## LaSBr (No. 186)
r2SCAN+D4 results
V/N: 33.8 Å^3/atom

## ordered Na₀.₅Li₀.₅BeF₃ (No. 15)
r2SCAN+rVV10 results
density: 2.80 g/cc
energy above the lowest-energy combination of other phases: -14 meV atom⁻¹
atomisation energy per atom: 4.97 eV per atom

## Sc₃Mn₃Fe₁₀As₈ (No. 99)
r2SCAN results
max. atomic moment: 3.92 Bohr magnetons
magnetization: 0.00 T
magnitude of the spin polarization at the Fermi level: 0.0 %
energy gain of the FM state over the most stable alternative spin configuration: -28 meV per magnetic atom

## K₂Fe₂Sn₃O₁₀ (No. 146)
r2SCAN+U results
ΔH_f: -1.79 eV per atom

## Li₃CoFeO₅ (No. 5)
r2SCAN+U results
V/N: 8.3 Å^3/atom

## LiSiBO₄ (No. 82)
r2SCAN results
r2SCAN-calculated ε_inf: 2.60

## LiLuO₂ (No. 141)
r2SCAN results
bulk modulus: 112 GPa

## BeAlBS4 (Pnma)
r2SCANh results
V/N: 16.4 Å^3/atom